Rb₂PtC₂(11-20) surface (P-3m1), 8.2 Å slab; PBE; electron affinity (EA): 1.92 eV
ZnSnAsP(010) surface (Cc), 8.1 Å slab; PBEsol; electron affinity (EA): 4.49 eV
YAlN2 (R3m), (11-20) surface, 5.1 Å film; PBE; electron affinity (EA): 2.59 eV
B-Ta₂O₅(001) surface, 10.7 Å slab; r2SCAN; electron affinity (EA): 5.40 eV [experimental value: Ta2O5 (phase not stated): electron affinity = 3.3 eV]